DFT results

DFT (PBEsol) run on Cr3Al4 in I4/mmm, tetragonal, (100) face, 4.5 Å film (remark: doubtful) finished: average nearest-neighbor distance ⟨dNN⟩ = 2.561 Å, height difference between the highest and lowest nuclei in the film = 3.406 Å, shortest interatomic distance = 2.396 Å
OFR2 run on LaPtSb in P63mc, hexagonal, neutral lanthanum vacancy, 24-atom cell (remark: doubtful: the cell isn't fully relaxed) finished: density of states N(E) averaged over approximately EF ± 0.4 eV = 0.485 states/eV per atom